Computed values

With ωB97M-V//ωB97X-D3(BJ), we obtain for gas-phase fragmentation of the MoCl2I⁻ anion to Cl⁻ and neutral MoClI (remark: not checked against measurements) a dissociation energy at 0 K of 3.03 eV.

With ωB97M-V//ωB97X-D3(BJ), we obtain for gas-phase fragmentation of the HCS⁻ anion to S⁻ and neutral CH (remark: not checked against measurements) a dissociation energy at 0 K of 4.81 eV.

With ωB97M-V//ωB97X-D3(BJ), we obtain for the gas-phase dissociation Rh(NMe2)⁺ → Rh⁺ + NMe2 (remark: not checked against measurements; a ground state's spin is unsure; an atom's spin-orbit lowering may be too small) a dissociation energy at 0 K of 2.67 eV.

With ωB97M-V//ωB97X-D3(BJ), we obtain for the gas-phase dissociation BBr2(SH)⁻ → BBr(SH) + Br⁻ (remark: not checked against measurements) a dissociation energy at 0 K of 1.44 eV.

With ωB97M-V//ωB97X-D3(BJ), we obtain for the gas-phase dissociation ZnMe(CH2Ph)⁺ → Zn(CH2Ph)⁺ + CH3 (remark: not checked against measurements) a dissociation energy at 0 K of 2.31 eV.

With ωB97M-V//ωB97X-D3(BJ), we obtain for the gas-phase dissociation MnCpF⁺ → MnF + Cp⁺ (remark: not checked against measurements) a dissociation energy at 0 K of 3.46 eV.

Calculations on the gas-phase dissociation AlMe2(OSiH3)⁺ → AlMe(OSiH3)⁺ + CH3 with ωB97M-V//ωB97X-D3(BJ) (remark: not checked against measurements) yield a dissociation energy at 0 K of 0.85 eV.

With ωB97M-V//ωB97X-D3(BJ), we obtain for the gas-phase dissociation Ti(CF3)Cl3⁻ → TiCl3 + CF3⁻ (remark: not checked against measurements) a dissociation energy at 0 K of 3.35 eV.

With ωB97M-V//ωB97X-D3(BJ), we obtain for the gas-phase dissociation YH(vinyl)2⁻ → YH(vinyl)⁻ + C2H3 (remark: not checked against measurements) a dissociation energy at 0 K of 3.29 eV.

With ωB97M-V//ωB97X-D3(BJ), we obtain for the gas-phase dissociation Ti(OiPr)3⁻ → Ti(OiPr)2 + OiPr⁻ (remark: not checked against measurements) a dissociation energy at 0 K of 3.09 eV.

With ωB97M-V//ωB97X-D3(BJ), we obtain for the gas-phase dissociation Si(CH2tBu)Cl3⁺ → Si(CH2tBu)Cl2 + Cl⁺ (remark: not checked against measurements) a dissociation energy at 0 K of 8.00 eV.

Calculations on the gas-phase dissociation InH3(C2H4)⁻ → InH3⁻ + C2H4 with ωB97M-V//ωB97X-D3(BJ) (remark: not checked against measurements) yield a dissociation energy at 0 K of 0.28 eV.